crystal & symmetry & method & result \\
\hline
Hg13In4As12Se36 & No. 5 & r2SCAN+rVV10 & E_f -0.22 eV atom⁻¹ \\
Zn4HfS6 & No. 10 & hybrid DFT (HSE06) & calculated E_g (direct) 1.31 eV \\